| Formula | Symmetry | Functional | Mean first-shell distance at the S site [angstrom] |
|---|---|---|---|
| Bi1 Nb2 S6 | C2/m, no. 12 | r2SCAN meta-GGA | 2.424 |